Calculated properties

Cl2 F2 V1 (P2/c, no. 13), pressurized to 6 GPa by HSE06+D3(BJ) → computed electronic band gap 1.81 eV
Bi2 O4 Sr1 (R-3m, no. 166), uniaxial strain ε = +4.5% along [11-20] by CHGNet 0.3.0+D3(BJ) (machine-learned potential) → E_strain 2.778 meV/atom, tension-positive uniaxial stress 1.125 GPa